DFT results

Q: What does DFT (PBEsol) give for the band of the Si-O stretch of OH bonded to Si (mixed with the motion of the slab's own bonds; the lower in wavenumber of 2 such; 3 modes per cell) at the reacting site after the step O-SiMe3* + MoO2Cl2 → O-MoO2Cl* + SiMe3Cl (earlier: SiMe3(NMe2) binds at O-H and loses NMe2 as HNMe2) on α-cristobalite SiO2(101) with 4.9 single silanols per nm² (1.6 nm² cell) (remark: such values missed their lab check in r2SCAN+rVV10; the product may have lower forms)?
A: The ω_harm (intensity-weighted mean) is 912 cm-1.